crystal	case	method	remark	broken backbonds per supercell
hydroxylated monoclinic ZrO2(001) surface bearing 7.5 bridging OH/nm², after 3.7 OH/nm² were substituted by Br	1.07 nm² cell	r²SCAN+rVV10	-	0
clean InP(110) surface after uptake of 1.4 N atoms/nm²	1.47 nm² cell	r²SCAN+rVV10	a rebuilt layer, which a real surface needn't reach; this coverage is unstable against its neighbours, or a lower structure was missed	3
α-quartz SiO2(10-10) with 7.6 vicinal silanols per nm², after adsorbing 3.1 HCl per nm²	1.31 nm² cell	r²SCAN+rVV10	-	0
initially bare Rh(100), after adsorbing 7.0 S per nm²	1.15 nm² cell	r²SCAN+rVV10	its electronic state is in doubt; r2SCAN+rVV10's magnetism here may be an artefact	0